{"formula": "SrAg2SiSe2S2", "sg": "C2", "xc": "DFT-r2SCAN", "mean longitudinal polar phonon [meV]": 20}
{"formula": "BaYCuSeS2", "sg": "Cmcm", "xc": "DFT-r2SCAN", "mean longitudinal polar phonon [meV]": 27}
{"formula": "AgBiIn4S8", "sg": "R3m", "xc": "DFT-r2SCAN", "mean longitudinal polar phonon [meV]": 33}
{"formula": "Y2ScN3", "sg": "P-3m1", "xc": "DFT-r2SCAN", "mean longitudinal polar phonon [meV]": 71}
{"formula": "Ca3MgO4", "sg": "Cmmm", "xc": "DFT-r2SCAN", "mean longitudinal polar phonon [meV]": 68}
{"formula": "hexagonal gallium monotelluride", "xc": "r2SCAN+rVV10 and r2SCAN", "mean longitudinal polar phonon [meV]": 25}
{"formula": "dibismuth tritelluride", "sg": "R3m", "xc": "r2SCAN+rVV10 and r2SCAN", "mean longitudinal polar phonon [meV]": 15}
{"formula": "C7H6N4Zn", "sg": "C2/c", "xc": "r2SCAN+rVV10 and r2SCAN", "mean longitudinal polar phonon [meV]": 40}
{"formula": "SrMgNiH4", "sg": "P213", "xc": "DFT-r2SCAN", "mean longitudinal polar phonon [meV]": 34}
{"formula": "Zr2NiRuBi2", "sg": "I-42d", "xc": "DFT-r2SCAN", "mean longitudinal polar phonon [meV]": 29}
{"formula": "LuTa7O19", "sg": "P-6c2", "xc": "DFT-r2SCAN", "mean longitudinal polar phonon [meV]": 80}
{"formula": "SrZnSb", "sg": "C2/m", "xc": "r2SCAN+rVV10 and r2SCAN", "mean longitudinal polar phonon [meV]": 19}